Calculated properties

r2SCAN+rVV10 gives the (10-11) rhombohedral potassium hexachlorocadmate surface in R-3c, no. 167 (Cl-terminated, with a half-occupied layer of K and K beneath) a mean surface energy of 0.38 J/m², a filled surface states above valence top of 0.12 eV and a mean tensile surface stress averaged over directions of -0.1 N/m.
DFT-r2SCAN gives the (01-1) triclinic FeBiOTe2 surface in P1, no. 1 (Te-terminated, with Bi beneath and, on the other side, Te-terminated, with Fe beneath) a mean surface energy of 0.29 J/m² and a mean tensile surface stress averaged over directions of 1.0 N/m.
r2SCAN+rVV10 gives the (110) cubic ordered Mg0.75Hg0.25Te surface in P-43m, no. 215 (Mg2Te2-terminated, with MgHgTe2 beneath and, on the other side, MgHgTe2-terminated, with Mg2Te2 beneath) a mean surface energy of 0.41 J/m² and a mean tensile surface stress averaged over directions of 0.2 N/m.
DFT-r2SCAN predicts that the (010) monoclinic titanium(IV) carbonate surface in P2_1/c, no. 14 (O-terminated, with Ti beneath and, on the other side, terminated by 2 O, with C beneath) has a mean surface energy of 0.78 J/m², a filled surface states above valence top of 0.61 eV and a mean tensile surface stress averaged over directions of -0.6 N/m.
DFT-r2SCAN gives the (001) orthorhombic V4CaO10 surface in Pmm2, no. 25 (terminated by 2 O, with 2 V beneath and, on the other side, terminated by 2 O, with Ca beneath) a mean surface energy of 0.55 J/m² and a mean tensile surface stress averaged over directions of 0.8 N/m.
DFT-r2SCAN predicts that the (10-11) surface of LiRh in P-6m2 (ending in Li over Rh and, on the other side, ending in Rh over Li) has a mean surface energy of 1.50 J/m² and a mean tensile surface stress averaged over directions of 1.1 N/m.
DFT-r2SCAN predicts that the (001) orthorhombic Sc2Cu2O5 surface in Pna2_1, no. 33 (terminated by a half-occupied layer of O, with Cu beneath) has a mean surface energy of 1.26 J/m², an empty surface states below conduction bottom of 0.75 eV and a mean tensile surface stress averaged over directions of -0.1 N/m.
DFT-r2SCAN gives the (001) tetragonal ordered Sr0.0625Ca0.9375 surface in P4/mmm, no. 123 (terminated by 2 Ca, with 2 Ca, 2 Ca, 2 Ca, 2 Ca, 2 Ca and SrCa beneath and, on the other side, terminated by 2 Ca, with SrCa beneath) a mean surface energy of 0.49 J/m² and a mean tensile surface stress averaged over directions of 0.3 N/m.
DFT-r2SCAN gives the (100) surface of TiV7O12 in P1 (ending in O over 2 O and 4 V and, on the other side, ending in O over 2 O and TiV3) a mean surface energy of 1.55 J/m² and a mean tensile surface stress averaged over directions of 0.3 N/m.
DFT-r2SCAN predicts that the (10-11) trigonal Mn2EuAs2 surface in P-3m1, no. 164 (Mn-terminated, with As beneath) has a mean surface energy of 0.64 J/m² and a mean tensile surface stress averaged over directions of 0.0 N/m.
DFT-r2SCAN predicts that the (010) triclinic FeSi4P4 surface in P1, no. 1 (Si-terminated, with P beneath and, on the other side, P-terminated, with Si beneath) has a mean surface energy of 1.56 J/m² and a mean tensile surface stress averaged over directions of 3.1 N/m.
DFT-r2SCAN predicts that the (0001) surface of ZrRhSn in P-62m (ending in Rh2Sn3 over Zr3Rh and, on the other side, ending in Zr3Rh over Rh2Sn3) has a mean surface energy of 1.83 J/m² and a mean tensile surface stress averaged over directions of 0.6 N/m.